Calculations on AlCl3 adsorbed on bare α-Al2O3(1-102) (coverage 0.82 per nm², intact) with rev-vdW-DF2//r2SCAN+rVV10 (remark: not checked against measurements; counts from the monomer, though the vapour can be largely dimers) yield a ΔE_ads (negative means binding) of -3.24 eV.